First-principles data

- carborundum (P6_3mc), indium on the silicon sublattice at the Si core of a basal 90° Shockley partial, 4H polytype, Burgers vector 1/3⟨1-100⟩, line along ⟨11-20⟩, glide plane (0001), core structure: glide set, with the double-period reconstruction, one defect per 12.3 Å of line: r²SCAN nearest-neighbor distance of In in bulk, q = -1 2.12 Å, Löwdin charge of In in the bulk, charge state -1 0.66 e
- rearranged form of amorphous Al2O3 with F, recoil ejection of AlF from the surface, kick along the outward normal to the group AlF as a whole with ligands that it shared with its neighbours, which has 4 Al-O, 1 Al-F and 1 F-Al bonds to the surface and whose Al lies 2.99 Å below the highest atom, 1.11 nm² cell at 0 K, one trajectory after a recoil of 21.05 eV: r²SCAN molecular dynamics (remark: a learned potential made the glass) increase in potential energy at t = 5.82 fs 1.81 eV, increase in potential energy at t = 12.01 fs 4.57 eV, increase in potential energy at t = 17.57 fs 6.50 eV, increase in potential energy at t = 24.92 fs 8.61 eV, increase in potential energy at t = 33.44 fs 10.26 eV, increase in potential energy at t = 44.22 fs 11.99 eV
- bare monoclinic HfO2(001), surface Hf atom (bonded to 5 O, and to 2 F of the adsorbate; 1.1 Å below the adsorbate-free surface's top heavy atom) beside reacted NF3 (split into N (on O) and 3 × F (on Hf)), coverage 0.95 per nm²: PBEsol ΔSCF on r²SCAN+rVV10 geometries (remark: its lab check passed, but had no case like this; the surface is metastable, as it has a lower form; other products may be lower; less sure for a transition metal in a compound) Hf 4f7/2 relative binding energy (substrate line set to zero) 0.42 eV
- gaseous Rh(hfac)(NH2)2(CO), hfac: hexafluoroacetylacetonate: ωB97X-D3(BJ) permanent electric dipole moment (μ) 3.31 D
- partially Br-exchanged GaN(10-10) (1.0 NH2 per nm² replaced by Br), originally with one NH2 on each top Ga and one H on each top N, surface unit cell of 0.99 nm²: r²SCAN+rVV10 (remark: from a provisional projection) mean ICOHP of the intact Ga–N back bonds before modification, for surface Ga bonded to 1 Br of the added atoms -5.46 eV, final-state average ICOHP of the unbroken back bonds to N of surface Ga atoms having 1 added Br neighbours -5.72 eV
- metal-to-metal interface of bcc Mo(001) with an interfacial F dose of 6.7 × 10¹⁴ at/cm², stacking from bottom to top, close-packed rows parallel: RPBE (remark: the same calculation in r2SCAN missed its lab check; an idealized interface) W_sep at the weakest cut 2.23 J m⁻²
- a 2-atom Zn cluster on bare GaAs(110), lowest form found, unreacted with the surface: HSE06+D3(BJ)//r²SCAN+rVV10 (remark: the same calculation in r2SCAN+rVV10 missed its lab check) cluster binding energy per atom vs. separated adatoms on the surface (positive = bound) -0.06 eV, binding energy of one atom to the rest of the adsorbed cluster, relative to an isolated adatom (positive if bound) -0.11 eV, per-atom atomization energy of the supported cluster, to free atoms and the bare surface 0.93 eV
- the reaction Ir(acac)2* → Ir(CH3C(O)CHC(CH2)O)(acac)* + H* on Ir(100), acac: acetylacetonate: r²SCAN+rVV10//rev-vdW-DF2 (remark: the same calculation in rev-vdW-DF2 missed its lab check; the barrier may be far too high, as the path may not begin at the reactant's lowest pose) transition-state energy relative to the adsorbed reactant 0.82 eV